With HSE06 hybrid DFT, we obtain for Cd on Hf's site in monoclinic HfO2 (P21/c) (net spin 1 μB at charge -1 and 0 μB at charge -2) (remark: one charge is never the lowest (negative U); the carrier changes its orbital on the way; the host also self-traps holes; from an extrapolated curve; such barriers missed their lab check, and real ones can be far lower) a ΔEb for hole capture, q = -2 (classical, from potential energy curves along the configuration coordinate) of 0.00 eV.
Calculations on the C–H complex (C_Si–H_i) in diamond cubic Si (net magnetization 0 μB (q = +1), 1 μB (q = 0)) with HSE06 hybrid DFT (remark: such barriers missed their lab check, and real ones can be far lower) yield a ΔEb for hole capture, q = 0 (classical, from potential energy curves along the configuration coordinate) of 0.03 eV and a Marcus activation energy for hole capture by the defect in charge state 0 of 0.05 eV.
Calculations on Sc replacing Si in beta-Si3N4 (net magnetization 1 μB (q = 0), 0 μB (q = -1)) with HSE06 hybrid DFT (remark: from an extrapolated curve; such barriers missed their lab check, and real ones can be far lower) yield a ΔEb for hole capture, q = -1 (classical, from potential energy curves along the configuration coordinate) of 0.00 eV and a Marcus activation energy for hole capture by the defect in charge state -1 of 0.01 eV.
Calculations on the vacancy–H complex (Va_N–H_i) in wurtzite GaN (No. 186) (net magnetization 0 μB (q = +2), 1 μB (q = +1)) with DD-r2SCAN (remark: one charge is never the lowest (negative U); one vibration describes it poorly; such barriers missed their lab check, and real ones can be far lower) yield a ΔEb for hole capture, q = +1 (classical, from potential energy curves along the configuration coordinate) of 0.88 eV.